Computed values

When the reaction O-H* + CoCp2 → O-Co(C5H5)* + CpH (CoCp2 = bis(cyclopentadienyl)cobalt) at a full inhibitor layer of acetic acid (bound by AcOH + OH* → C2H3O2* + H2O; 3.4 per nm²), less one molecule per cell, on amorphous SiO2 with 4.1×10¹⁴ OH/cm² (at a gas pressure of 10 Pa, in a 1.45 nm² simulation cell) is calculated with transition-state theory on HSE06-D3(BJ)//r²SCAN+rVV10 (remark: not checked against measurements; its electronic state is in doubt; one patch of a glass that a learned potential made; the slab has a lower form; with estimated vibrations), the log10 of the site-normalised net rate (s⁻¹) at 150 °C, parallel reactions not considered is -12.0, the log10 of the site-normalised net rate (s⁻¹) at 250 °C, parallel reactions not considered is -9.9 and the log10 of the site-normalised net rate (s⁻¹) at 350 °C, parallel reactions not considered is -8.4. We ran transition-state theory on r²SCAN+rVV10 on the reaction N-H* + WF6 → N-WF5* + HF on amorphous Si3N4 with 4.3 NH2 and 4.3 NH per nm² (1.16 nm² cell, gas at 10 Pa) (remark: this method missed its lab check on sticking probabilities; its edge-sharing tetrahedra may be unusually reactive; one patch of a glass that a learned potential made; the adsorbed molecule has a nearly broken bond; the saddle may be that of another motion; the slab has a lower form) and found that its log10 of the site-normalised net rate (s⁻¹) at 150 °C, parallel reactions not considered is 4.1, its log10 of the site-normalised net rate (s⁻¹) at 250 °C, parallel reactions not considered is 4.0, its log10 of the site-normalised net rate (s⁻¹) at 350 °C, parallel reactions not considered is 3.7 and its log10 of the site-normalised net rate (s⁻¹) at 450 °C, parallel reactions not considered is 3.5. We ran transition-state theory on r²SCAN+rVV10 on the reaction HfCp(NMe2)3 → Hf(C5H5)(NMe2)2* + NMe2* (HfCp(NMe2)3 = (cyclopentadienyl)tris(dimethylamido)hafnium) at a full inhibitor layer of acetylacetone (enol) (bound by Hacac → C5H7O2* + ½ H2; 2.5 per nm²), less one molecule per cell, on bare ruthenium(0001) (at a gas pressure of 10 Pa, in a 1.57 nm² simulation cell) (remark: not checked against measurements; from a constrained structure, not a true saddle; the product can fall back, so it assumes a further step that takes 1 s; with estimated vibrations) and found that its log10 of the site-normalised net rate (s⁻¹) at 150 °C, parallel reactions not considered is -20.0, its log10 of the site-normalised net rate (s⁻¹) at 250 °C, parallel reactions not considered is -20.1 and its log10 of the site-normalised net rate (s⁻¹) at 350 °C, parallel reactions not considered is -20.2. When the reaction OH* + EtOH → OEt* + H2O (EtOH = ethanol) on amorphous Al2O3 with 7.2 OH per nm² (1.11 nm² cell, gas at 10 Pa) is calculated with transition-state theory on HSE06-D3(BJ)//r²SCAN+rVV10 (remark: r2SCAN+rVV10 missed its lab check on sticking probabilities; one patch of a glass that a learned potential made; the slab has a lower form), the log10 of the site-normalised net rate (s⁻¹) at 150 °C, parallel reactions not considered is 1.6, the log10 of the site-normalised net rate (s⁻¹) at 250 °C, parallel reactions not considered is 1.3, the log10 of the site-normalised net rate (s⁻¹) at 350 °C, parallel reactions not considered is 1.1 and the log10 of the site-normalised net rate (s⁻¹) at 450 °C, parallel reactions not considered is 0.9. When the reaction MoCl5 → MoCl4* + Cl* at a full inhibitor layer of 3-hexyne (bound by hexyne → C6H9* + ½ H2; 3.4 per nm²) on bare tungsten(110) (at a gas pressure of 10 Pa, in a 1.48 nm² simulation cell) is calculated with transition-state theory on rev-vdW-DF2//r²SCAN+rVV10 (remark: not checked against measurements; each molecule is taken to wait as the bound ion; from a constrained structure, not a true saddle; the adsorbed precursor is ionized, so this holds only at about one per cell; the inhibitors move aside, over an unknown barrier; the product can fall back, so it assumes a further step that takes 1 s; the top may be a constrained point on the way into the layer; with estimated vibrations), the log10 of the site-normalised net rate (s⁻¹) at 250 °C, parallel reactions not considered is -14.8, the log10 of the site-normalised net rate (s⁻¹) at 400 °C, parallel reactions not considered is -14.6 and the log10 of the site-normalised net rate (s⁻¹) at 550 °C, parallel reactions not considered is -14.5.